When samarium aluminate perovskite (at 300 K) is calculated with r²SCAN, the ω at 50% κph accumulation (100 nm grains) is 100 cm^-1 and the ω at 90% κph accumulation (100 nm grains) is 498 cm^-1.